Calculated properties

* the product complex of the gas-phase ligand exchange CoCl2 + Al(N(CH3)2)3 → Co(N(CH3)2)Cl + Al(N(CH3)2)2Cl, quartet: ωB97X-D3(BJ) S − ΣS(free reactants) at 298 K, 1 bar -170.8 J/(mol K), length of the additional Co-N bond between the two reactants 2.00 angstrom, Mayer bond order (MBO) of the additional Co–N bond linking the reactants 0.58, net Hirshfeld charge on the first reactant moiety -0.20 e, excess of spin-up over spin-down electrons on the first reactant's atoms 2.75
* amorphous In-Ga-Zn oxide (In:Ga:Zn = 3:2:1), Ga atom (with a share of the trapped electrons; neighbours O at 1.87, 1.93, 1.98 and 2.24 Å; nearest metal In at 2.58 Å; 1.64 Å from the defect) at an O vacancy (charge 0; the missing O was bonded to 1 In, 2 Ga and 1 Zn; nearest metals In at 1.6 Å, Ga at 1.6 Å, Ga at 2.7 Å, Zn at 3.1 Å and Ga at 3.2 Å): HSE06 on r2SCAN geometries (remark: such values missed their lab check; a learned potential made the glass; the structure isn't a minimum in HSE06; the sign means little, as η is near 1) C_Q (e²qQ/h) of ⁷¹Ga 14.4 MHz, η_Q 0.98
* amorphous Ga-Zn oxide (Ga:Zn = 1:2), O atom (bonded to 1 Ga and 2 Zn at 1.79 to 1.97 Å), defect-free, quenched sample 5: r2SCAN with semicore states (remark: such values missed their lab check; a learned potential made the glass) ¹⁷O quadrupolar coupling constant C_Q 5.53 MHz
* α-Al2O3 in R-3c, Hf on Al's site, charge -1: PBEsol (partly with r2SCAN force constants) + T-matrix (remark: not checked against measurements; the defect's scattering is probably a little low; a charged defect's resonance can depend on the cell's size) f_res,min from the phonon scattering phase shifts, sharp or broad resonance 3.2 THz